Simulation summary

Crystal, System, Theory, Remark, Harmonic vibrational frequency (intensity-weighted average) [cm-1]
α-cristobalite SiO2(101) surface with 4.9 single silanol groups per nm², "band of the Si-O stretch of OH bonded to Si (mixed with the motion of the slab's own bonds; bend of OH bonded to Hf and Si; 6 modes per cell) at the reacting site after the step O-H* + Hf(OiPr)4 → O-Hf(OiPr)3* + iPrOH, in-plane cell area of 1.6 nm²", rev-vdW-DF2, such values missed their lab check in r2SCAN+rVV10; the product may have lower forms, 939